Computed values

r²SCAN gives a (211) slab of Cu$_6$CaO$_8$ (space group Fm-3m, cubic) a surface energy γ of 0.87 J m⁻². r²SCAN predicts that a (110) slab of Ga$_3$InN$_4$ (space group Pmn2$_1$, orthorhombic) has a surface energy γ of 1.78 J m⁻². r²SCAN gives a (11-22) slab of ZnTiN$_2$ (zinc titanium nitride) (space group P3m1, trigonal) a surface energy γ of 1.67 J m⁻². r2SCAN+rVV10 gives a (110) slab of BiAgO$_2$ (space group Pca2$_1$, orthorhombic) a surface energy γ of 0.61 J m⁻².